First-principles data

We ran PBEsol on CaF2-type NiSi2 (-2.4% biaxial strain in the (110) plane, other dimensions held) and found that its density of states within about 0.2 eV of the Fermi energy is 0.288 states/eV per atom, its Fermi velocity averaged over the Fermi surface is 6.236 10⁵ m/s, its ΔE vs. the undeformed cell is 17.87 meV/atom and its average in-plane stress (tensile positive) is -9.792 GPa.